First-principles data

[MACE-MPA-0 (machine-learned potential)] trigonal Mg₃O₄Zn [P3m1], (112̄0) slab, 6.6 Å thick film: surface energy = 1.24 J/m2
[PBE+D3(BJ)] trigonal Te [P3₁21], (0001) slab, 11.9 Å thick film (remark: doubtful: it includes the strain energy of another functional's geometry): surface energy = 0.58 J/m2
[DFT-r2SCAN] rock salt BiLu, (001) slab, 15.3 Å thick film (remark: doubtful: it includes the strain energy of another functional's geometry): surface energy = 0.51 J/m2
[DFT-r2SCAN] monoclinic Ge₂STe [Cm], (010) slab, 4.0 Å thick film (remark: doubtful: it includes the strain energy of another functional's geometry): surface energy = 0.19 J/m2
[MACE-MPA-0 (machine-learned potential)] rock salt InN [Fm3̄m], (110) slab, 9.9 Å thick film: surface energy = 1.46 J/m2
[MACE-MPA-0 (machine-learned potential)] tetragonal As₂CsFe₂ [I4/mmm], (101) slab, 3.6 Å thick film: surface energy = 0.74 J/m2
[DFT-PBE] orthorhombic CaH₄Pb [Pmn2₁], (100) slab, 7.2 Å thick film (remark: doubtful: it includes the strain energy of another functional's geometry): surface energy = 0.23 J/m2
[PET-OMat-S (machine-learned potential)] Al4P3As [Cm], (010) surface, 7.8 Å film: surface energy = 0.82 J/m2
[LAK] monoclinic MgO₃Si [C2/m], (100) slab, 18.8 Å thick film (remark: doubtful: it includes the strain energy of another functional's geometry): surface energy = 0.38 J/m2
[DFT-PBE] TiNbAl4 [Amm2], (010) surface, 7.8 Å film: surface energy = 1.92 J/m2
[DFT-PBEsol] CsSi [Cmcm], (001) surface, 7.8 Å film: surface energy = 0.36 J/m2
[DFT-PBEsol] IrO2 [Pa-3], (001) surface, 12.2 Å film: surface energy = 2.05 J/m2